Calculated properties

* orthorhombic SnGeP2 (space group Ima2, no. 46), 119Sn Mössbauer spectrum: r2SCAN meta-GGA isomer shift (IS) at the Sn site relative to CaSnO3 or SnO2 2.22 mm/s, QS(Sn) 0.27 mm/s, V_zz(Sn) -3.22 ×10²¹ V/m², Sn-site field-gradient asymmetry parameter 0.19
* orthorhombic Mg3RhIn2 (space group Cmmm, no. 65): r2SCAN meta-GGA Rh 4d PDOS per atom integrated over occupied states 8.9, centroid of the occupied Rh 4d PDOS (E_F = 0) -2.30 eV, In 5s PDOS per atom integrated over occupied states 1.4, centroid of the occupied In 5s PDOS (E_F = 0) -5.83 eV, In 5p PDOS per atom integrated over occupied states 2.8, centroid of the occupied In 5p PDOS (E_F = 0) -3.10 eV
* Zr4N3 (space group I4/mmm): r2SCAN meta-GGA N(E_F) 0.48 per eV per atom
* cubic BaCaAuBi (space group F-43m, no. 216): r2SCAN+rVV10 single-crystal elastic constant C11 79.0 GPa, single-crystal elastic constant C12 20.6 GPa, single-crystal elastic constant C44 5.0 GPa
* orthorhombic CoNi3 (space group Cmmm, no. 65): r2SCAN meta-GGA ΔH_f 0.01 eV per atom
* monoclinic C12H11Br2CuN3 (space group P21, no. 4): r2SCAN+rVV10 Cu 3d PDOS per atom integrated over occupied states 9.3, occupied Cu 3d band centre relative to the VBM -2.42 eV, C 2p PDOS per atom integrated over occupied states 2.7, occupied C 2p band centre relative to the VBM -5.58 eV, N 2p PDOS per atom integrated over occupied states 3.6, occupied N 2p band centre relative to the VBM -4.95 eV
* orthorhombic La3Mg4Zn4 (space group Immm, no. 71): r2SCAN meta-GGA ρλ product along the least favorable axis 40.7 ×10⁻¹⁶ Ω m²
* tetragonal Cu5Zn4Al (space group P4/mmm, no. 123): r2SCAN meta-GGA (remark: metallic, and in good metals electrons carry most of the heat) ratio of bulk modulus to shear modulus 3.09, speed of longitudinal sound waves 4.93 km s⁻¹, transverse sound velocity 2.34 km s⁻¹, v_m 2.63 km s⁻¹, characteristic Debye temperature Θ 338 K, minimum lattice thermal conductivity 0.99 W m-1 K-1